{"compound": "Ca3Al2Ge2", "space_group": "Immm", "system": "r2SCAN structure, axes a < b < c", "method": "LAK", "average Fermi velocity [×10⁵ m/s]": 5.30}
{"compound": "Zr6PtSb2", "space_group": "P-62m", "system": "crystal structure from r2SCAN", "method": "hybrid DFT (HSE06)", "average Fermi velocity [×10⁵ m/s]": 4.68}
{"compound": "GeNb3S6", "space_group": "P63/mcm", "system": "crystal structure from r2SCAN", "method": "LAK", "average Fermi velocity [×10⁵ m/s]": 3.86}
{"compound": "Sr3Ag2", "space_group": "R-3", "system": "crystal structure from r2SCAN", "method": "hybrid DFT (HSE06)", "average Fermi velocity [×10⁵ m/s]": 4.59}
{"compound": "Li2RhGa", "space_group": "F-43m", "system": "crystal structure from r2SCAN", "method": "r²SCAN+SOC", "average Fermi velocity [×10⁵ m/s]": 8.62}
{"compound": "Ba2Cu3P4", "space_group": "Ibam", "system": "r2SCAN structure, axes c < a < b", "method": "hybrid DFT (HSE06)", "average Fermi velocity [×10⁵ m/s]": 5.75}
{"compound": "LiPdIn2", "space_group": "Fm-3m", "system": "r2SCAN structure", "method": "hybrid DFT (HSE06)", "average Fermi velocity [×10⁵ m/s]": 13.8}
{"compound": "SrNi2Ge2", "space_group": "I4/mmm", "system": "r2SCAN structure", "method": "DFT-PBEsol", "average Fermi velocity [×10⁵ m/s]": 5.48}
{"compound": "YPdSn", "space_group": "Pnma", "system": "r2SCAN structure, axes b < a < c", "method": "LAK", "average Fermi velocity [×10⁵ m/s]": 5.72}
{"compound": "Na2HgPb", "space_group": "Cmcm", "system": "DFT structure at the r2SCAN level, a axis longest and c shortest", "method": "r²SCAN+SOC", "average Fermi velocity [×10⁵ m/s]": 4.24}
{"compound": "LuPtSn", "space_group": "P-62m", "system": "crystal structure from r2SCAN", "method": "LAK", "average Fermi velocity [×10⁵ m/s]": 6.07}
{"compound": "Ba5Sn3", "space_group": "I4/mcm", "system": "crystal structure from r2SCAN", "method": "DFT (r2SCAN)", "remark": "its Fermi surface is small, so slight doping could change this greatly", "average Fermi velocity [×10⁵ m/s]": 2.61}
{"compound": "Sc2Ru12P7", "space_group": "P-6", "system": "crystal structure from r2SCAN", "method": "hybrid DFT (HSE06)", "average Fermi velocity [×10⁵ m/s]": 3.26}
{"compound": "Li4La3Ge4", "space_group": "Immm", "system": "r2SCAN structure, axes a < b < c", "method": "hybrid DFT (HSE06)", "average Fermi velocity [×10⁵ m/s]": 5.26}
{"compound": "Chevrel phase LuMo6S8", "system": "crystal structure from r2SCAN", "method": "hybrid DFT (HSE06)", "average Fermi velocity [×10⁵ m/s]": 2.31}
{"compound": "SrPdSi", "space_group": "P213", "system": "r2SCAN structure", "method": "DFT (r2SCAN)", "average Fermi velocity [×10⁵ m/s]": 5.51}
{"compound": "SrZn5", "space_group": "Pnma", "system": "r2SCAN structure, axes b < c < a", "method": "LAK", "average Fermi velocity [×10⁵ m/s]": 5.69}
{"compound": "α-Ti", "space_group": "P63/mmc", "system": "r2SCAN structure", "method": "hybrid DFT (HSE06)", "remark": "the lattice has imaginary phonons at 295 K in one or more functionals", "average Fermi velocity [×10⁵ m/s]": 4.78}
{"compound": "W2As3", "space_group": "C2/m", "system": "r2SCAN-relaxed structure, b < c < a", "method": "LAK", "average Fermi velocity [×10⁵ m/s]": 3.65}
{"compound": "LiMgAuSn", "space_group": "F-43m", "system": "r2SCAN structure", "method": "hybrid DFT (HSE06)", "remark": "the lattice has imaginary phonons at 295 K in one or more functionals", "average Fermi velocity [×10⁵ m/s]": 10.4}
{"compound": "LuCuSb2", "space_group": "P4/nmm", "system": "crystal structure from r2SCAN", "method": "DFT (r2SCAN)", "average Fermi velocity [×10⁵ m/s]": 10.4}
{"compound": "Zr2Al4C5", "space_group": "R-3m", "system": "crystal structure from r2SCAN", "method": "DFT-PBEsol", "average Fermi velocity [×10⁵ m/s]": 4.62}
{"compound": "Zr2SnC MAX phase", "system": "crystal structure from r2SCAN", "method": "hybrid DFT (HSE06)", "average Fermi velocity [×10⁵ m/s]": 8.19}
{"compound": "AlB2-type HfB2", "space_group": "P6/mmm", "system": "r2SCAN structure", "method": "r²SCAN+SOC", "average Fermi velocity [×10⁵ m/s]": 9.94}